Relaxed structures from a DFT study of Ir on Sn's site in SnO2 (P42/mnm)

They can include metastable forms, forms that only their symmetry keeps from distorting, and reference structures, such as a clean host or a free molecule. Many lattices were held, and may come from another functional. Learned potentials proposed many of the starting structures, and made any amorphous part.

A supercell with the defect (1 Ir, 80 O and 39 Sn atoms, charge +1, net moment 2 μB), relaxed in HSE06:
120
Lattice="9.5191 -4.7596 -6.4013 -4.7596 -9.5191 6.4013 -9.5191 4.7596 -6.4013" pbc="T T T"
O 0.885 -0.884 -11.275
O 1.438 -3.276 -9.614
O -1.45 -1.455 -9.603
Sn 0 0 -9.595
O -3.273 1.438 -9.614
O -3.844 -5.702 -7.994
O -0.931 -3.848 -7.998
O 3.839 -3.836 -8.009
Sn -2.38 -2.382 -7.996
Sn 2.377 -2.381 -8.002
O -3.832 -0.923 -8.002
O 0.921 -0.922 -8.005
O -5.672 0.926 -8.006
O -3.385 -8.144 -6.401
O -1.493 -6.255 -6.401
O 3.303 -6.217 -6.401
Sn -4.764 -4.756 -6.401
Sn -0.007 -4.768 -6.401
Sn 4.752 -4.756 -6.401
O -3.303 -3.306 -6.401
O 1.455 -3.306 -6.401
O 6.216 -3.304 -6.401
O -6.216 -1.457 -6.401
O -1.454 -1.46 -6.402
Sn -4.755 -0.001 -6.401
Sn 0 0 -6.402
O -8.058 1.458 -6.402
O -3.298 1.459 -6.401
O -5.644 -8.635 -4.874
O -0.942 -8.605 -4.81
O 3.846 -8.594 -4.802
Sn -7.146 -7.135 -4.811
Sn -2.386 -7.146 -4.786
Sn 2.38 -7.139 -4.8
Sn 7.145 -7.134 -4.786
O -3.845 -5.702 -4.809
O 0.913 -5.684 -4.802
O 5.702 -5.675 -4.81
O -5.681 -3.842 -4.798
O -0.931 -3.848 -4.805
O 3.839 -3.836 -4.794
Sn -7.139 -2.38 -4.8
Sn -2.38 -2.382 -4.807
Sn 2.377 -2.381 -4.8
O -8.598 -0.917 -4.798
O -3.832 -0.923 -4.8
O 0.921 -0.922 -4.798
O -5.673 0.926 -4.797
Sn -7.133 2.376 -4.811
O -1.487 -10.958 -3.213
Sn -0.007 -9.515 -3.201
Sn 4.762 -9.522 -3.199
O -3.31 -8.065 -3.202
O 1.455 -8.062 -3.203
O 6.222 -8.063 -3.196
O -6.197 -6.243 -3.213
O -1.463 -6.216 -3.197
O 3.305 -6.218 -3.203
Sn -9.526 -4.755 -3.201
Sn -4.757 -4.762 -3.202
Sn -0.003 -4.757 -3.2
Sn 4.767 -4.764 -3.201
O -8.064 -3.302 -3.199
O -3.297 -3.303 -3.205
O 1.437 -3.276 -3.188
O -10.982 -1.456 -3.204
O -6.214 -1.458 -3.199
O -1.45 -1.455 -3.199
Sn -9.522 0.003 -3.202
Sn -4.753 -0.004 -3.201
Sn 0 0 -3.209
O -3.273 1.438 -3.188
Sn 2.373 -11.894 -1.59
O 0.913 -10.445 -1.604
O -5.68 -8.598 -1.604
O -0.927 -8.596 -1.601
O 3.838 -8.602 -1.604
Sn -7.136 -7.138 -1.601
Sn -2.379 -7.137 -1.595
Sn 2.38 -7.139 -1.601
O -8.599 -5.684 -1.608
O -3.828 -5.671 -1.597
O 0.921 -5.677 -1.604
O -10.461 -3.845 -1.591
O -5.673 -3.835 -1.599
O -0.915 -3.817 -1.592
Sn -11.905 -2.386 -1.615
Sn -7.139 -2.38 -1.601
Sn -2.374 -2.374 -1.616
Sn 2.386 -2.385 -1.59
O -8.606 -0.925 -1.599
O -3.817 -0.915 -1.591
O 0.885 -0.884 -1.528
O -1.462 -10.978 0
O 3.299 -10.977 0
Sn -0.004 -9.518 0
O -3.305 -8.059 0
O 1.457 -8.062 0
O -10.975 -6.216 0
O -6.214 -6.213 0
O -1.456 -6.213 0
Sn -9.511 -4.763 0
Sn -4.753 -4.751 0
Sn 0.004 -4.763 0
O -8.062 -3.302 0
O -3.266 -3.264 0
O -1.373 -1.375 0
Ir 0 0 0
O 0.913 -10.446 1.604
O -5.68 -8.597 1.604
O -0.927 -8.596 1.601
Sn -7.137 -7.138 1.601
Sn -2.379 -7.137 1.595
O -8.598 -5.683 1.608
O -3.828 -5.671 1.597
O -0.915 -3.817 1.592
O -1.487 -10.957 3.213
O -3.309 -8.064 3.202
O -6.197 -6.243 3.213
O -5.644 -8.636 4.874
